Calculated properties

Formula  Symmetry  Functional  Result
tetragonal Ni3Bi  I4/mmm  DFT (r2SCAN)  B0 157 GPa
hexagonal AuSbO2  P63/mmc  MACE-MPA-0 (machine-learned potential)  C44 10.76 GPa; Poisson's ratio (Hill) 0.402; longitudinal sound speed in the polycrystalline material 3.382 km/s; transverse acoustic velocity vT in polycrystalline form 1.368 km/s; Debye temperature from elastic constants 177.0 K